First-principles data

GaAlNP(11-20) surface (P3m1, No. 156), 5.3-Å-thick slab by PBEsol+D3 (remark: doubtful: it includes the strain energy of another functional's geometry) => E_surf 0.98 J m⁻²
ordered Ge0.875Si0.125 (Amm2, No. 38), Ge_Si[0] center, 32-atom host supercell, Ge-rich regime by PET-OMAD-S (machine-learned potential) => E_form 0.00 eV
ordered MgCl1.5Br0.5(11-20) surface (P-6m2, No. 187), 6.5-Å-thick slab by PBE+D3(BJ) (remark: doubtful: it includes the strain energy of another functional's geometry) => E_surf 0.16 J m⁻²
BiSb3SeTe5 (Cm), neutral Li interstitial, 30-atom cell, from the pure elements by PBE+D3(BJ) => E_form -0.79 eV